Simulation summary

Task: estimate the GGA-PBEsol result for Cr2TaWO8 in P2.
Answer: E_form -2.3 eV per atom

Q: What does r²SCAN give for BeNiF5 in P4/n, No. 85?
A: The E_form is -2.5 eV per atom.

Task: estimate the r²SCAN result for RbKYNbO5 in P4/nmm, No. 129.
Answer: E_form -2.9 eV per atom

Task: estimate the r²SCAN result for CaCd2As2 in P-3m1.
Answer: E_form -0.7 eV per atom

Task: estimate the r2SCAN+U result for Sr4Fe3MoO12 in C2/m, No. 12.
Answer: E_form -2.4 eV per atom

Q: What does GGA-PBE give for Ag2PdTaSe4 in I-42m, No. 121?
A: The E_form is -0.3 eV per atom.

Q: What does GGA-PBE give for K2MoO4 in C2/m, No. 12 (without spin polarization)?
A: The E_form is -2.1 eV per atom.
Experimentally, K2MoO4 (C2/m) has a formation enthalpy of -1498.7 kJ/mol (298 K).

Task: estimate the r2SCAN+rVV10 result for LaCuPt2Se4 in P4_2/mmc, No. 131.
Answer: E_form -0.9 eV per atom